{"formula": "amorphous multicomponent oxide with In, Ga and Zn cations in a mole ratio of 5:1:6", "case": "In atom (bonded to 5 O; 3.45 Å from the defect) at interstitial H (charge -1; as H on metal; nearest metals Zn at 1.6 Å, Zn at 1.7 Å, In at 2.7 Å, In at 3.4 Å and Ga at 3.6 Å)", "xc": "DFT (r2SCAN)", "remark": "not checked against measurements; a learned potential made the glass; usually not the lowest form at this charge; includes a lasting rearrangement of the glass; without the cell's charged background, about 0.2 eV higher per unit of positive charge; with the core hole its sign may differ", "initial-state In 1s binding-energy shift (relative to its element's mean in the defect-free film) [eV]": 0.10, "initial-state In 1s binding-energy shift (relative to the same atom without the defect) [eV]": -0.19}
{"formula": "InGaZnO₄ in the amorphous phase", "case": "In atom (bonded to 5 O; 3.93 Å from the defect) at interstitial H (charge +1; as a hydroxyl; nearest metals Ga at 2.5 Å, Zn at 2.5 Å, Zn at 2.7 Å, Ga at 2.8 Å and Ga at 3.0 Å)", "xc": "DFT (r2SCAN)", "remark": "not checked against measurements; a learned potential made the glass; includes a lasting rearrangement of the glass; without the cell's charged background, about 0.2 eV higher per unit of positive charge; with the core hole its sign may differ", "initial-state In 1s binding-energy shift (relative to its element's mean in the defect-free film) [eV]": 0.38, "initial-state In 1s binding-energy shift (relative to the same atom without the defect) [eV]": 0.03}
{"formula": "amorphous multicomponent oxide with In, Ga and Zn cations in a mole ratio of 3:1:2", "case": "In atom (bonded to 5 O; to 4 O without the defect; 2.48 Å from the defect) at interstitial H (charge -1; as a hydroxyl; nearest metals In at 2.4 Å, In at 2.5 Å, Ga at 2.6 Å, Zn at 2.7 Å and Zn at 2.8 Å)", "xc": "DFT (r2SCAN)", "remark": "not checked against measurements; a learned potential made the glass; metals trap two of the electrons, and in HSE06 such forms are almost never as stable as charge +1; without the cell's charged background, about 0.2 eV higher per unit of positive charge; with the core hole its sign may differ", "initial-state In 1s binding-energy shift (relative to its element's mean in the defect-free film) [eV]": -0.05, "initial-state In 1s binding-energy shift (relative to the same atom without the defect) [eV]": -0.39}
{"formula": "amorphous multicomponent oxide with In, Ga and Zn cations in a mole ratio of 4:2:3", "case": "In atom (bonded to 5 O; 3.63 Å from the defect) at interstitial H (charge +1; as a hydroxyl; nearest metals Zn at 2.4 Å, Zn at 2.5 Å, Zn at 2.6 Å, In at 2.8 Å and In at 3.6 Å)", "xc": "DFT (r2SCAN)", "remark": "not checked against measurements; a learned potential made the glass; includes a lasting rearrangement of the glass; without the cell's charged background, about 0.2 eV higher per unit of positive charge; with the core hole its sign may differ", "initial-state In 1s binding-energy shift (relative to its element's mean in the defect-free film) [eV]": 0.23, "initial-state In 1s binding-energy shift (relative to the same atom without the defect) [eV]": 0.01}